Calculated properties

PBEsol predicts that Zn on the Mn site in Au$_{2}$MgMn (No. 123) (1 in 8) has a substitution energy of -0.65 eV.
HSE06 predicts that Y on the Sr site (next to 2 Mg and 5 Zn) in MgSr$_{4}$Zn$_{3}$ (No. 25) (1 in 16) has a substitution energy of 0.25 eV.
r2SCAN gives Ag on the Rh site (4-fold site) in Al$_{4}$CuLa$_{2}$Rh$_{3}$ (No. 115) (1 in 12) a substitution energy of 1.42 eV.
AM05 predicts that Hf substituting for Sc in LaScTiIr2 (I-4m2) (1 in 5) (remark: doubtful: it includes the strain energy of another functional's geometry) has a substitution energy of -0.14 eV.
r2SCAN+SOC predicts that Bi on the Sn site (next to 1 Ge and 3 Sn) in Ge$_{2}$Si$_{5}$Sn$_{5}$ (No. 6) (1 in 10) (remark: doubtful: it includes the strain energy of another functional's geometry) has a substitution energy of 0.84 eV.
r2SCAN+D3(BJ) gives I on the Se site (site 1 of 3) in S$_{7}$Se$_{3}$Sn$_{4}$Zr (No. 156) (1 in 9) (remark: doubtful) a substitution energy of 0.39 eV.
PBEsol gives B on the Si site in wurtzite-stannite Cu$_{2}$MgS$_{4}$Si (1 in 4) a substitution energy of 1.20 eV.
HSE06 predicts that Hf on the Y site in B$_{4}$ScY (No. 191) (1 in 9) has a substitution energy of -1.01 eV.
r2SCAN predicts that Cu substituting for Ti in geikielite (MgTiO3) (R-3) (1 in 14) has a substitution energy of 10.25 eV.
PBEsol predicts that Cu on the Cd site (site 1 of 3) in Cd$_{3}$Hg$_{3}$MgS$_{7}$ (No. 1) (1 in 6) has a substitution energy of 1.39 eV.
r2SCAN predicts that Na on the Ga site (site 2 of 2) in hexagonal gallium(III) sulfide (1 in 12) has a substitution energy of 0.65 eV.
SevenNet-0 (machine-learned potential) predicts that Cl substituting for O (4-fold site) in La4Zr3O12 (R-3) (1 in 24) has a substitution energy of 2.38 eV.